According to r²SCAN+rVV10, a surface Zr atom (bonded to 6 O and H; 1.4 Å below the adsorbate-free surface's top heavy atom) beside intact adsorbed SiH2(NHtBu)2 on bare monoclinic ZrO2(-111) (coverage 0.75 per nm²) has a smallest bonded Zr–O distance of 2.04 Å, a maximum Zr–O bond length of 2.22 Å and a Zr-H bond distance of 2.09 Å.